DFT results

PBEsol predicts that Ca2ScMoO6 (space group C2/m, no. 12) (remark: doubtful) has a k at 193 nm of 0.989.
PBEsol+SOC gives Au7Ge (space group Fm-3m, no. 225) a theoretical E_g of 0.00 eV.
SevenNet-l3i5 (machine-learned potential) predicts that SrPdBr6 (space group R-3) has an elastic stiffness coefficient c44 of 8.33 GPa, an isotropic Poisson ratio (VRH) of 0.367, an isotropic aggregate V_P of 2.451 km s⁻¹, a v_t (polycrystal) of 1.125 km s⁻¹ and a θ_D from elastic constants of 119.5 K.
HSE06 predicts that Au5Ge (space group R32, no. 155) has a theoretical E_g of 0.00 eV.
PBEsol gives TaNi4 (space group I4/m) a density of electronic states g(E) within roughly 0.2 eV on either side of the Fermi level of 1.175 states/eV per atom.
r²SCAN predicts that ordered In0.5Al0.5S (space group Cm, no. 8) has a conduction-band effective mass of 0.26 m_0.
r²SCAN gives Si5CSn4 (space group R3m, no. 160) (external pressure of 3 GPa) an average volume per atom of 22.6 Å3/atom.
PBEsol gives Cd4SSe2Te (space group P-4m2) (-0.5% uniaxial strain along [001]) a harmonic mean of the directional hole effective masses of 0.146 m_0, an energy relative to the unstrained structure of 0.067 meV per atom and a uniaxial normal stress (compression negative) of -0.117 GPa.